Computed values

Within HSE06, trigonal TiBaAs<sub>2</sub>O<sub>8</sub> in P-3m1 is found to have a formation enthalpy of -2.16 eV/atom. tetragonal BaLiAs in P4/nmm was studied in PBEsol, where its formation enthalpy equals -1.01 eV/atom. Y2HfO5 in C2/c was studied in SevenNet-0 (machine-learned potential), where its formation enthalpy equals -3.57 eV/atom. tetragonal Cd<sub>2</sub>HgS<sub>2</sub>Se in I-4m2 was studied in PBEsol, where its formation enthalpy equals -0.45 eV/atom. tetragonal Zn<sub>3</sub>WTi<sub>4</sub> in P4/mmm was studied in PBEsol, where its formation enthalpy equals -0.18 eV/atom. Within optPBE-vdW, tetragonal Mo<sub>3</sub>Ta<sub>2</sub>HfC<sub>6</sub> in P4/mmm is found to have a formation enthalpy of -0.36 eV/atom. Within PBEsol, tetragonal PbGa<sub>2</sub>PdCa in I4mm is found to have a formation enthalpy of -0.48 eV/atom. Within PET-OMat-S (machine-learned potential), beta-AuTi<sub>3</sub> is found to have a formation enthalpy of -0.37 eV/atom. Within r2SCAN+SOC, tetragonal Ga<sub>5</sub>IrHf in P4/mmm is found to have a formation enthalpy of -0.43 eV/atom. Within PET-OMat-S (machine-learned potential), rhombohedral Sc<sub>4</sub>HgSb<sub>4</sub>S in R3m is found to have a formation enthalpy of -0.43 eV/atom. rhombohedral TiBi<sub>2</sub>PbO<sub>6</sub> in R3 was studied in MACE-MPA-0 (machine-learned potential), where its formation enthalpy equals -1.84 eV/atom. Within LDA, HgZn4SSe4 in I-4m2 (remark: doubtful: it includes the strain energy of another functional's geometry) is found to have a formation enthalpy of -0.58 eV/atom. Within PBEsol, Si5C3 in R3m is found to have a formation enthalpy of 0.19 eV/atom. Al4SbP3 in P21 was studied in PBEsol, where its formation enthalpy equals -0.30 eV/atom. Within r2SCAN, Ca2PdN2 in I4/mmm is found to have a formation enthalpy of -0.64 eV/atom. monoclinic Al<sub>5</sub>P<sub>2</sub>As<sub>3</sub> in C2 was studied in PET-MAD-S 1.6 (machine-learned potential), where its formation enthalpy equals -0.66 eV/atom. trigonal ZrSn<sub>2</sub>S<sub>3</sub>Te<sub>3</sub> in P3m1 was studied in optB88-vdW, where its formation enthalpy equals -0.61 eV/atom. tetragonal RaLi<sub>2</sub>GeSe<sub>4</sub> in I-42m was studied in r2SCAN+SOC, where its formation enthalpy equals -1.31 eV/atom. Within LAK, cubic Cd<sub>4</sub>SeO<sub>3</sub> in P-43m is found to have a formation enthalpy of -1.13 eV/atom. Within r2SCAN, rhombohedral CoGaLa<sub>2</sub>O<sub>6</sub> in R-3 is found to have a formation enthalpy of -2.77 eV/atom. Within r2SCAN+D3(BJ)-ATM+SOC, hexagonal Al<sub>3</sub>ZnTi<sub>2</sub> in P6<sub>3</sub>/mmc is found to have a formation enthalpy of -0.40 eV/atom. Ga2Al2B3P7 in I-4m2 was studied in PET-OMAD-S (machine-learned potential), where its formation enthalpy equals -0.26 eV/atom. hexagonal ZnMg<sub>5</sub> in P-6m2 was studied in LAK, where its formation enthalpy equals 0.01 eV/atom. Ba2HfOS3 in Immm was studied in HSE06, where its formation enthalpy equals -2.47 eV/atom.